Within r2SCAN+rVV10, from the optical spectrum, Mn3Pd7 (space group Cmmm) is found to have a ħω_p (Drude) of 4.23 eV.
Within Eliashberg theory (on r2SCAN's linear response, with PBEsol's spin-orbit correction), IrSi₂ (space group No. 225) is found to have a γ (r2SCAN, with SOC correction if any) of 3.53 mJ/(mol K²), a r2SCAN superconducting critical temperature from the anisotropic Eliashberg equations with any spin–orbit coupling (SOC) correction applied of 3.1 K, an electron-phonon coupling strength of 0.68, an isotropic Eliashberg Tc of 3.2 K, a r2SCAN Fermi-surface spread of the superconducting gap Δk, including any spin-orbit correction of 23 % and a r2SCAN London penetration depth λL in the clean limit, including any SOC correction of 41 nm.
orthorhombic perovskite PbRuO₃ (space group No. 62) was studied in r2SCAN meta-GGA, where its enthalpy of formation equals -1.1 eV/atom.
Hf₃ZrBN₃ (space group No. 221) was studied in r2SCAN meta-GGA, where its enthalpy of formation equals -1.7 eV/atom.
Within r2SCAN, for the best-conducting or the mean polarisation, Ti₃AlO (space group No. 63) (remark: above a zero of ε1 at 1.33 eV that is too damped to count) is found to have a lowest plasmon energy (best-conducting or mean polarization) of 16.58 eV.
Within r2SCAN meta-GGA, Pm3Tm (space group P63/mmc) is found to have an elastic shear modulus of 22 GPa and an elastic modulus (E) of 54 GPa.
V₃Co₂₀B₆ (space group No. 225) was studied in r2SCAN meta-GGA, where its crystallographic density Dx equals 8.30 g/cm³, its signed distance to the hull of all other phases (positive above) equals 66 meV/atom, its cohesive energy Ec equals 5.21 eV/atom and its electronic density of states at the Fermi level N(EF) equals 0.79 per eV per atom.
Within r2SCAN meta-GGA, dibarium nitride (space group No. 166) is found to have a r2SCAN superconducting coherence length in the clean limit of 1306 nm, a defect-free London length λL with the r2SCAN functional of 110 nm, a λ⟨ω²⟩ (r2SCAN) of 190 meV² and a logarithmically averaged phonon energy ħω_log of 13.0 meV.
Within r2SCAN meta-GGA, the RbV₃O₈(011) surface (space group No. 11) is found to have a surface energy of 0.3 J/m².
Within r2SCAN's bands fitted to HSE06's (with spin-orbit coupling), ZnIn₂GeN₄ (space group No. 31) (temperature: 900, bands: hse06, carriers: electrons, doping: 19) is found to have an input bandgap (HSE06+SOC) of 1.71 eV.
YNiSi₃ (space group No. 65) was studied in r2SCAN meta-GGA, where its enthalpy of formation equals -0.7 eV/atom.
Within r2SCAN meta-GGA, Sr3Ni4Zn4 (space group I-43m) is found to have a hyperbolic window width ΔE of 0.00 eV, a C* (CIE L*C*h) of 7, a L* value of 78.3, an a* of 0.00, a colour coordinate b* of 7 and a lowest of the three principal plasma energies of 3.20 eV.
LiTl(CN)₄ (space group No. 215) was studied in HSE06 hybrid DFT, where its computed bandgap energy equals 7.7 eV.
Sr₂CoO₃ (space group No. 71) was studied in HSE06, on the structure from r2SCAN+U+rVV10, where its optical dielectric constant equals 4.07.
Within r2SCAN meta-GGA, BaAg₄Al₆ (space group No. 187) is found to have a 300 K resistivity of 8-nm-wide square nanowires from r2SCAN, corrected for spin-orbit interaction where applicable of 24.9 μΩ-cm, an electron transport relaxation time τtr at 300 K (Drude model, r2SCAN, incl. any SOC correction) of 12.8 fs, a phonon-limited resistivity at 77 K from the Ziman formula (r2SCAN, including any spin-orbit correction) of 3.15 μΩ-cm, a Drude plasma frequency from r2SCAN, SOC-corrected where applicable of 4.40 eV, a phonon-limited TCR at 300 K (r2SCAN, including any SOC correction) of 0.364 % per K and a resistivity along the most resistive direction divided by that along the least resistive (r²SCAN, any spin-orbit correction included) of 2.19.
praseodymium orthoaluminate (space group No. 167) was studied in Boltzmann equation in r2SCAN, where its Wigner coherence term as a fraction of the total lattice thermal conductivity at 300 K (r2SCAN, Boltzmann transport) equals 7.37 %, its ratio of the largest to the smallest principal lattice thermal conductivity at 300 K calculated with r2SCAN equals 1.43, its lattice thermal conductivity along the least conductive direction at 300 K (r2SCAN) equals 7.31 W/(m·K), its mean fractional phonon linewidth ⟨Γ/ω⟩ at T = 300 K from r²SCAN equals 2.2 % and its r2SCAN BTE lattice thermal conductivity at 300 K, averaged over x, y and z equals 8.35 W/(m·K).
TmCoGe (space group No. 62) was studied in r2SCAN meta-GGA, where its elastic shear modulus equals 72 GPa and its elastic modulus (E) equals 175 GPa.
ZnTi₄N₃ (space group No. 194) was studied in r2SCAN meta-GGA, where its elastic shear modulus equals 126 GPa and its elastic modulus (E) equals 312 GPa.
Within r2SCAN+U, CrVO4-type iron(III) vanadate is found to have an elastic shear modulus of 57 GPa and an elastic modulus (E) of 143 GPa.
Within HSE06 with independent particles, at long wavelengths, kesterite Ag₂ZnSiS₄ is found to have a static-limit birefringence Δn(0) at the HSE06 independent-particle level of 0.058 and a static refractive index (HSE06, independent-particle approximation) of 2.32.
Within Boltzmann equation in PET-MAD, on a structure that the potential relaxed and DFT didn't, trimagnesium dinitride (space group No. 206) (temperature: 300, grain: 50) is found to have an average lattice thermal conductivity at 300 K for a grain size of 50 nm (BTE, machine-learning potential) of 6.72 W/(m·K).
aluminium monoselenide (space group No. 160) was studied in r2SCAN meta-GGA, where its electronic dielectric permittivity εel (r2SCAN meta-GGA) equals 5.94.
Gd₇Ni₂Te₂ (space group No. 44) was studied in r2SCAN meta-GGA (remark: the magnetic order is undecided), where its net spin moment equals 5.0 μ_B/atom.
Within the Boltzmann equation for a metal (on r2SCAN's electron-phonon coupling, with PBEsol's spin-orbit correction), WRu₄Ga₃ (space group No. 166) is found to have a r2SCAN electron mean free path at 300 K, including any spin-orbit correction of 10.4 nm, a resistivity due to phonon scattering at 300 K, calculated with the r2SCAN functional and any correction for spin-orbit interaction of 20.10 μΩ-cm, a 300 K resistivity of 8-nm-wide square nanowires from r2SCAN, corrected for spin-orbit interaction where applicable of 39.3 μΩ-cm, an electron transport relaxation time τtr at 300 K (Drude model, r2SCAN, incl. any SOC correction) of 21.0 fs, a ratio of the largest to the smallest principal resistivity of 1.52 and a phonon-limited resistivity along the most conductive direction at 300 K of 17.81 μΩ-cm.